First-principles data

1. bare TiN(100), Si atom (bonded to 3 H and N, and to N of the surface) of intact adsorbed trisilylamine, coverage 0.86 per nm²: RPBE ΔSCF on r2SCAN+rVV10 geometries (remark: not checked against measurements; at best metastable, as a reacted form is lower) Si 2p3/2 CLS (reference: Si bonded to 3 H and N in SiH3(NSi2H6) gas, WF of the adsorbate-free surface added) -2.75 eV
2. post-reactive complex for SiCl4 + Al(CH3)3 → SiCl3CH3 + Al(CH3)2Cl (ligand exchange, gas phase), singlet spin state: PBE0-D3(BJ)//ωB97X-D3(BJ) (remark: not checked against measurements) H(298 K) − ΣH(free reactants, 298 K) -135.9 kJ mol⁻¹
3. hydroxylated monoclinic HfO2(-111), with 2.3 terminal OH, 2.3 bridging OH and 2.3 H2O per nm², etch step *Hf + *OH + HF(g) + NH3(g) → *Hf-F + H2O(g) + NH3(g) (HF turning OH into H2O, with NH3 as the proton's relay), 1.31 nm² cell: HSE06-D3(BJ)//r2SCAN+rVV10 (remark: not checked against measurements; a higher saddle may lie on the way; the saddle covers only a later part of the step) energy barrier from the start of the reaction path 0.07 eV, relative energy of the transition state, with the separated reactants as zero -1.95 eV
4. rutile TiO2, (001) film strained 50% of the way to the lattice of IrO2, space group P42/mnm: LDA (remark: not checked against measurements) energy of the strained cell relative to the stress-free cell 11.3 meV per formula unit, mean in-plane stress σ∥ (tension positive) -5.1 GPa, biaxial epitaxial strain η (negative = compressive, positive = tensile) -1.23 %
5. clean Si(100)-p(2×2) surface with asymmetric dimers, Si atom (in C6H15O3Si; bonded to H and 3 O) of reacted Si(OEt)4 (split into C6H15O3Si (on Si) and C2H5O (on Si)), adsorption density 0.85 nm⁻²: r2SCAN on r2SCAN+rVV10 geometries (remark: other products may be lower) ground-state q_Bader(Si) 3.04 e, QTAIM charge of Si in the presence of the core hole, including the hole's charge 2.91 e, Bader electrons gained by the adsorbate upon core-hole creation (overestimates the charge transfer) 0.24
6. rutile TiO2/ZrO2 (001) superlattice, 5 and 1 cation planes in turn, stress-free, space group Cmcm, the ideal rutile cell's axes a ≤ b: PBEsol on r2SCAN+rVV10 geometries (remark: this method missed its lab check; the rutile cell can't hold a distortion that may lower it) ε∞,aa 6.73, ε∞ along b 6.73, electronic (ion-clamped) permittivity along c 7.94
7. HCOOH* → HCOO* + H* on Ru(0001) precovered with 9.8 CO/nm², surface cell area 1.02 nm²: r2SCAN+rVV10//rev-vdW-DF2 (remark: not checked against measurements) ΔrE for separately adsorbed species -0.55 eV
8. nickel silicide (NiSi) (Pnma), freestanding (100) thin film (t = 0.51 nm), 8-atomic-layer slab, both surfaces Si-terminated, unrelaxed spacing of 0.87 Å to the subsurface Ni layer, T = 300 K, transport along [010]: PBEsol on rescaled r2SCAN geometries (remark: not checked against measurements) ballistic-limit G/W 6.16 G₀/nm, conductance per unit cross-section in the ballistic limit 0.935 ×10¹⁵ S/m², Sharvin conductance per unit area relative to the bulk value 1.62, σ/σ_bulk in the constant relaxation time approximation with τ = τ_bulk 1.19
9. underdense amorphous InGaZnO4 of density 5.24 g/cm³, O atom (bonded to 1 In, 1 Ga and 1 Zn; 2.75 Å from the defect) at an O vacancy holding one H (charge -1; as H on metal; the missing O was bonded to 2 In, 1 Ga and 1 Zn; nearest metals Zn at 1.8 Å, Ga at 1.9 Å, In at 2.0 Å, In at 2.6 Å and In at 3.8 Å): r²SCAN (remark: not checked against measurements; a learned potential made the glass; it may ionize in a larger cell; metals trap two of the electrons, and in HSE06 such forms are almost never as stable as charge +1; without the cell's charged background, about 0.2 eV higher per unit of positive charge; with the core hole its sign may differ) O 1s binding energy shift in the initial-state approximation, relative to the O mean in the pristine film -0.25 eV, O 1s binding energy shift without final-state effects, relative to the same atom in the absence of the defect -0.07 eV
10. formation of SiH* and an adsorbed hydrogen atom from SiH2* on silicon-terminated C49-type TiSi2(021) (Miller indices for a < c < b): harmonic transition-state theory on RPBE//rev-vdW-DF2 decadic logarithm of the forward rate coefficient in s⁻¹ at 200 °C 12.0, decadic logarithm of the forward rate coefficient in s⁻¹ at 300 °C 12.3, decadic logarithm of the forward rate coefficient in s⁻¹ at 400 °C 12.5, log₁₀(k_−1/s⁻¹), reverse step, per site with θ = 1 for each reacting adsorbate, T = 300 °C 7.3
11. wurtzite AlN with Ca on 33.3% of the cation sites and Ta on 16.7% of the cation sites, stress-free, one quasi-random Al24Ca16Ta8N48 cell: PBEsol (remark: the same calculation in r2SCAN+rVV10 missed its lab check; functionals disagree widely) electromechanical coupling coefficient k_t² 25.4 %
12. non-crystalline In2O3, O atom (bonded to 4 In; 2.67 Å from the defect) at an O vacancy holding two H (charge 0; as two H on metals; the missing O was bonded to 4 In; nearest metals In at 1.8 Å, In at 2.4 Å, In at 2.5 Å, In at 3.1 Å and In at 3.7 Å): r²SCAN (remark: not checked against measurements; a learned potential made the glass; with the core hole its sign may differ) O 1s binding energy shift in the initial-state approximation, relative to the O mean in the pristine film -0.62 eV, O 1s binding energy shift without final-state effects, relative to the same atom in the absence of the defect 0.11 eV
13. amorphous multicomponent oxide with In, Ga and Zn cations in a mole ratio of 5:1:3, O atom (bonded to 1 In and 3 Zn; 2.95 Å from the defect) at interstitial H (charge -1; as H on metal; nearest metals Zn at 1.6 Å, Zn at 1.7 Å, Zn at 2.9 Å, In at 2.9 Å and Ga at 3.0 Å): LAK on r2SCAN geometries (remark: such values missed their lab check; a learned potential made the glass; usually not the lowest form at this charge; the sign means little, as η is near 1) NQCC C_Q for ¹⁷O -1.76 MHz
14. adsorbed cyclo-C(CHCH3)CHCHCHCHCH on the (321) surface of molybdenum: optB88-vdW//rev-vdW-DF2 (remark: the same calculation in rev-vdW-DF2 missed its lab check) formation energy relative to CH4(g) and H2(g) 4.83 eV
15. aq. reaction forming Ge(OH)3(NH2) plus Ge(OH)4 from NH3 plus Ge(OH)3(OGe(OH)3), 1 M in pure H2O, no dissociation, no explicit solvent waters: LC-ωPBE-D3(BJ)/SMD//B3LYP-D4 (remark: checked against only a few measurements) Gibbs free energy change for the reaction at 25 °C 13.2 kJ mol⁻¹
16. gaseous FNO⁻, doublet, much stretched, anion of: nitrosyl fluoride: ωB97X-D3(BJ) harmonic frequency 1 of 3 (lowest to highest) 230 cm-1, harmonic frequency 2 of 3 (lowest to highest) 411 cm-1, harmonic frequency 3 of 3 (lowest to highest) 1788 cm-1
17. isolated neutral Sn–Te diatomic system, head-on approach along the lowest potential curve found, at the stated c.m. energy: scalar-relativistic ωB97M-V (remark: not checked against measurements) turning-point distance for a collision energy of 1 eV 1.979 Å, turning-point distance for a collision energy of 3 eV 1.910 Å, turning-point distance for a collision energy of 10 eV 1.755 Å, turning-point distance for a collision energy of 30 eV 1.535 Å, turning-point distance for a collision energy of 100 eV 1.251 Å, turning-point distance for a collision energy of 300 eV 1.001 Å
18. thermal-mode ALD of Mo3Si, step 1 MoCl4, step 2 Si2H6, on the Si-terminated Mo3Si(110) growth surface, doses: 10 Pa for 2 s then 100 Pa for 10 s, with 5 s purges: a mean-field microkinetic model on rev-vdW-DF2 (worse than guessing on published processes) (remark: this model missed its lab check; some by-products' volatility is assumed; self-limited growth, off the film's composition; the amount may depend on the film's assumed reach) net Mo GPC at 200 °C 17 atoms/nm², net Si GPC at 200 °C 34 atoms/nm², net Mo GPC at 300 °C 25 atoms/nm², net Si GPC at 300 °C 49 atoms/nm², net Mo GPC at 400 °C 25 atoms/nm², net Si GPC at 400 °C 49 atoms/nm²
19. surface-hydroxylated alpha-Al2O3(0001) with bridged OH groups at an areal density of 15.3 nm⁻², ordered monolayer of the aminosilane C8H21NSi (O-H* + R-SiMe2(NMe2) → O-SiMe2R* + HNMe2, R = butyl), molecular coverage 2.56 nm⁻², 2 per periodic cell: rev-vdW-DF2 (remark: not checked against measurements) reaction energy per molecule relative to the uncoated surface and gas-phase molecules (negative = favorable) -0.63 eV, area-normalized reaction energy with respect to the uncoated substrate and the vapor (negative values favorable) -1.6 eV/nm²
20. freestanding AlN thin film with (100) surfaces and 8 cation layers derived from the Fm-3m rocksalt structure, clean slab: one-shot HSE06 on r2SCAN+rVV10 orbitals and geometries (remark: this method missed its lab check; the k-mesh can miss a band edge) ionization energy from the bulk VBM averaged over both surfaces 5.39 eV
21. clean Ge(100)-p(2×2) surface with asymmetric dimers, Al atom (in C2H6Al; bonded to 2 C, and to Ge of the surface) of reacted AlMe3 (split into C2H6Al (on Ge) and CH3 (on Ge)), adsorption density 0.78 nm⁻²: r2SCAN ΔSCF on r2SCAN+rVV10 geometries (remark: its lab check passed, but had no case like this; its calibration, in a metal, may not carry over; other products may be lower) Al 2p3/2 core-electron binding energy (CEBE) from the adsorbate-free substrate's vacuum level on a scale anchored to one measured line 77.94 eV
22. Br atom elimination from ZrClBr upon gas-phase electron capture to leave the ZrCl⁻ anion: ωB97M-V//ωB97X-D3(BJ) (remark: not checked against measurements) thermochemical threshold at 0 K 3.49 eV
23. HfCl4 adsorbed on α-cristobalite SiO2(101) with 4.9 OCH3 per nm², non-dissociative adsorption, θ = 0.61 nm⁻²: r2SCAN+rVV10 (remark: distant slab atoms move, so it may depend on the cell's size) shortest adsorbate–surface Hf–O distance 2.28 Å, maximum change in Hf–Cl bond length upon adsorption 0.102 Å
24. F loss from adsorbed Mo(NH2)F5 to give Mo(NH2)F4* and F* on β-Mo2N(001) with Mo/N termination: harmonic transition-state theory on RPBE//rev-vdW-DF2 decadic logarithm of the forward rate coefficient in s⁻¹ at 200 °C 5.0, decadic logarithm of the forward rate coefficient in s⁻¹ at 300 °C 6.3, decadic logarithm of the forward rate coefficient in s⁻¹ at 400 °C 7.1, log₁₀(k_−1/s⁻¹), reverse step, per site with θ = 1 for each reacting adsorbate, T = 300 °C -11.5
25. amorphous multicomponent oxide with In, Ga and Zn cations in a mole ratio of 1:2:1, O atom (bonded to 2 In and 1 Ga; 2.89 Å from the defect) at an O vacancy holding one H (charge -1; as H on metal; the missing O was bonded to 2 In and 1 Ga; nearest metals Ga at 1.6 Å, In at 1.9 Å, In at 2.3 Å, In at 3.2 Å and Zn at 3.3 Å): r²SCAN (remark: such values missed their lab check; a learned potential made the glass; metals trap two of the electrons, and in HSE06 such forms are almost never as stable as charge +1) NQCC C_Q for ¹⁷O 5.39 MHz, asymmetry parameter η of the electric field gradient tensor 0.56
26. COS(ads) on freestanding ML-MoS2, non-dissociative adsorption, θ = 0.72 nm⁻²: r2SCAN+rVV10 distortion energy of the surface on adsorption 0.00 eV, energy cost of distorting the adsorbate from its free geometry to its adsorbed geometry 0.00 eV, interaction energy of the strained adsorbate and surface in the distortion/interaction analysis -0.21 eV, dispersion component of the adsorption energy from the nonlocal correlation functional -0.16 eV, ΔZPE_ads 0.01 eV, highest adsorbate harmonic frequency 2104 cm-1
27. isolated neutral Cl–Mo diatomic system, lowest state found, E(AB) − E(A) − E(B): scalar-relativistic CCSD(T) (remark: not checked against measurements) energy relative to the separated atoms at R = 0.7 Å 467.7 eV, energy relative to the separated atoms at R = 0.8 Å 294.7 eV, energy relative to the separated atoms at R = 0.9 Å 184.8 eV, energy relative to the separated atoms at R = 1 Å 115.9 eV, energy relative to the separated atoms at R = 1.1 Å 74.52 eV, energy relative to the separated atoms at R = 1.2 Å 47.90 eV
28. reaction Ir(acac)2* → Ir(CH3C(O)CHC(CH2)O)(acac)* + H* on Al/Ir-terminated IrAl(110), acac: acetylacetonate: optB88-vdW//rev-vdW-DF2 (remark: this method puts whole depositions too far uphill) ΔrE for separately adsorbed species -0.54 eV
29. a free-standing (111) film of 2 cation layers cut from polar orthorhombic (Pca21) ZrO2, polar axis c, with 4 H2O taken up on each face per 46 Å² cell: r2SCAN on r2SCAN+rVV10 geometries (remark: the same calculation in r2SCAN+rVV10 missed its lab check; includes the effect of the field from its faces' net charge) ΔE per adsorbed H2O with respect to the clean film (negative when adsorption is favored) -1.096 eV
30. the gas-phase dissociative ionization e⁻ + Zn(OSiMe3) → Zn + OSiMe3⁺ (rearranged) + 2 e⁻: ωB97M-V//ωB97X-D3(BJ) (remark: not checked against measurements) thermochemical threshold at 0 K 7.89 eV
31. gas-phase dissociation BuPO3H2 → nBu + PO(OH)2, parent molecule: butylphosphonic acid: ωB97M-V//ωB97X-D3(BJ) (remark: not checked against measurements) BDE at 0 K 3.95 eV
32. W(110) (bare) against a-Si3N4 terminated by NH2 at 4.3 per nm² and NH at 4.3 per nm², initial uptake of bis(cyclopentadienyl)dimethylhafnium after the inhibitor acetic acid (100 Pa; a full layer wherever it stays), p_precursor = 10 Pa: transition-state theory on rev-vdW-DF2//r2SCAN+rVV10 (no better than guessing on published processes) (remark: this method missed its lab check on sticking probabilities; first steps on ideal surfaces, not a film's selectivity; one patch of a glass that a learned potential made; the slab has a lower form; this approach missed its lab check on selectivity; uptake on Si3N4 is rough; uptake on W(110) may be too low) lg of the substrate-to-substrate uptake rate ratio, W(110) divided by Si3N4, T = 150 °C -66.5, lg of the substrate-to-substrate uptake rate ratio, W(110) divided by Si3N4, T = 250 °C -54.0, lg of the substrate-to-substrate uptake rate ratio, W(110) divided by Si3N4, T = 350 °C -45.5